| Crystal | Case | Functional | Remark | NQCC C_Q for ¹⁷O [MHz] |
|---|---|---|---|---|
| amorphous phase of InGaZnO4 (3 K/ps quench) | O atom (bonded to 1 In and 3 Zn; 3.51 Å from the defect) at an O vacancy holding one H (charge -1; as H on metal; the missing O was bonded to 1 Ga and 3 Zn; nearest metals Zn at 2.0 Å, Ga at 2.0 Å, In at 2.1 Å, Zn at 2.8 Å and Ga at 2.9 Å) | LAK on r²SCAN geometries | such values missed their lab check; a learned potential made the glass; metals trap two of the electrons, and in HSE06 such forms are almost never as stable as charge +1 | 3.77 |